According to DD-r2SCANH with spin-orbit coupling, BeTe₄Zn₃ (P4̄3m, #215) has an excess of the least direct gap over the band gap by DD-r2SCANH of 0.03 eV. At the r2SCAN level, the (114) surface of LiRh3Zn4 (I4/mmm) shows a work function of 4.5 eV.